DFT results

Task: estimate the r2SCAN meta-GGA result for copper solute at the Σ7 CSL symmetric tilt boundary (321)[-111] in fcc aluminum (solute in its most stable interstitial site, area per solute 1.19 nm²) (remark: this method missed its lab check).
Answer: ΔE_seg (bulk Al substitutional reference, negative = exothermic segregation) -0.33 eV